Calculated properties

Calculations on hexagonal MgSiN2 (P-6m2, no. 187) with WC (remark: doubtful: it includes the strain energy of another functional's geometry) yield a formation enthalpy of -0.81 eV per atom.
With PET-MAD-S 1.6 (machine-learned potential), we obtain for cubic PdHf2 (Fm-3m, no. 225) (at the lattice parameters of PdAl2) (remark: without LO-TO splitting) a highest optical phonon frequency at Γ of 237 cm⁻¹.
With GFN1-xTB (tight binding), we obtain for trigonal ordered Si0.25Ge0.75 (P3m1, no. 156) an average volume per atom of 23.7 Å^3/atom.
With MACE-MPA-0 (machine-learned potential), we obtain for trigonal ordered Sn0.5Si0.5C (P3m1, no. 156) (under biaxial strain of -0.75% in the (0001) plane) a lowest optical phonon frequency at Γ (imaginary shown as negative) of 161.8 cm⁻¹.
With DFT (PBE), we obtain for orthorhombic VReIrPt (Pmm2, no. 25) (under biaxial strain of -4.5% in the (001) plane) an average volume per atom of 13.6 Å^3/atom.
With DFT (PBEsol), we obtain for Al4AsN3 (P-43m) a ρ of 3.584 g/cm³, a mean nearest-neighbor separation of 2.010 Å, an a-axis length of 4.706 Å and an avg. NN distance at the Al site (4 neighbors) of 2.046 Å.
With BKS (force field), we obtain for alpha-cristobalite SiO2 (P41212) (-1% uniaxial strain along [110]) a strain energy of 0.246 meV atom⁻¹ and a uniaxial stress σ (positive in tension) of -0.579 GPa.
With DFT (r2SCAN), we obtain for hexagonal WPtS4 (P-6m2, no. 187) (under 1.5 GPa pressure) a density of electronic states g(E) within roughly 0.2 eV on either side of the Fermi level of 0.498 states/eV per atom.
Calculations on trigonal TiSn3S5Se3 (P3m1, no. 156) (-2.4% uniaxial strain parallel to [1-100]) with PET-OMAD-S+D3(BJ) (machine-learned potential) yield an average volume per atom of 21.0 Å^3/atom.
Calculations on tetragonal Zr2OsCu (P4/mmm, no. 123) (-0.8% uniaxial strain parallel to [110]) with DFT (PBEsol) (remark: doubtful: the differences between the cells may be largely numerical noise or rounding) yield a density of electronic states g(E) within roughly 0.2 eV on either side of the Fermi level of 0.799 states/eV per atom and an average Fermi velocity of 3.281 10⁵ m/s.
With DFT (PBE), we obtain for monoclinic ordered Sc0.75Al0.25N (Pm, no. 6) an average volume per atom of 12.8 Å^3/atom.
With PBE+D3(BJ), we obtain for orthorhombic PdSbI (Pca2_1, no. 29) a formation enthalpy of -0.34 eV per atom.
Calculations on cubic YSn3 (-3.6% uniaxial strain parallel to [111]) with DFT (PBEsol) (remark: doubtful) yield a density of electronic states g(E) within roughly 0.2 eV on either side of the Fermi level of 0.481 states/eV per atom.
Calculations on cubic Cs2PtAuF6 (Fm-3m, no. 225) with PW91 yield a density of electronic states g(E) within roughly 0.2 eV on either side of the Fermi level of 0.190 states/eV per atom.
Calculations on W2MoO9 (Cmmm) with DFT (PBE) (remark: doubtful) yield a me* of 0.23 m0.
Measurements on ZnS (F-43m) find a band gap of 3.54 eV (sphalerite, 298 K). With HSE06+SOC, we obtain for sphalerite (ZnS) a calculated bandgap energy of 3.21 eV.